Simulation summary

[PET-MAD-S 1.6 (machine-learned potential)] Be3Zn2SeTe4 [R3m, rhombohedral], uniaxial [11-20] strain of -0.75%: volume = 23.7 Å³/atom
[r2SCAN meta-GGA] Ti2Rh [I4/mmm, tetragonal], -3.6% (001) biaxial strain, out-of-plane dimension fixed: mean distance to the nearest neighbour = 2.619 Å, shortest distance from Rh to its first shell of neighbours = 2.619 Å, longest distance from Rh to its first shell of neighbours = 2.619 Å
[DFT (PBEsol)] wolframite-type ScTaO4 [P2/c, monoclinic], uniaxial [010] strain of -2%: volume = 11.4 Å³/atom
[DFT (PBEsol)] InAlPAs [R3m, rhombohedral], biaxial ε∥ = -0.5%, (0001) plane: volume = 23.9 Å³/atom